First-principles data

We ran HSE06 on a Hf-site vacancy (V(Hf)) in m-hafnium oxide (charge -3, spin 1/2, about C1 symmetry, nucleus: Hf with 7 O at 1.95 to 2.28 Å, 4.65 Å from the atom with the most spin) (remark: this charge is never the stable one; the isotropic part lacks core polarization) and found that its A_iso(¹⁷⁷Hf) is 1.56 MHz and its ¹⁷⁷Hf dipolar HFC A_dip (A∥ = A_iso + 2A_dip) is 0.26 MHz.
When an oxygen divacancy (V(O)–V(O)) in zircon-type hafnium silicate (charge +1, spin 1/2, about C2v symmetry, nucleus: Hf with 7 O at 2.03 to 2.25 Å, 3.67 Å from the atom with the most spin, mean of 2 alike) is calculated with PBEsol on HSE06 geometries (remark: hardly checked against measurements for such a metal; the orbital term is left out, and may be large; the isotropic part lacks core polarization), the A_iso(¹⁷⁷Hf) is 41.2 MHz and the ¹⁷⁷Hf dipolar HFC A_dip (A∥ = A_iso + 2A_dip) is 5.22 MHz.
We ran HSE06 on Hf on In's site next to interstitial O in InGaZnO4 in P2/m (Ga and Zn ordered in rows, charge +2, spin 1/2, on the In site with 6 O at a mean 2.19 Å, about Cs symmetry, nucleus: Hf with 7 O at 2.04 to 2.30 Å, part of the defect, 2.3 Å from the atom with the most spin) (remark: the isotropic part lacks core polarization) and found that its A_iso(¹⁷⁷Hf) is -7.84 MHz and its ¹⁷⁷Hf dipolar HFC A_dip (A∥ = A_iso + 2A_dip) is -0.55 MHz.
When N on O's site in HfZrO4 in Pc (polar orthorhombic phase, Hf and Zr in alternate (001) planes, charge +2, spin 1/2, on the O site with 2 Hf and 1 Zr at a mean 2.11 Å, about C1 symmetry, nucleus: Hf with 6 O at 1.99 to 2.29 Å and 1 N at 2.10 Å, 2.1 Å from the atom with the most spin) is calculated with DD-PBE0 on HSE06 geometries (remark: the isotropic part lacks core polarization), the A_iso(¹⁷⁷Hf) is -15.1 MHz and the ¹⁷⁷Hf dipolar HFC A_dip (A∥ = A_iso + 2A_dip) is 2.00 MHz.